Calculated properties

Calculations on dissociation of adsorbed CH₂NH₂ into CH₂NH* and H* on Si-terminated Mo₃Si(110) with rev-vdW-DF2 (remark: not checked against measurements) yield a ΔE_rxn (species adsorbed separately) of 0.37 eV.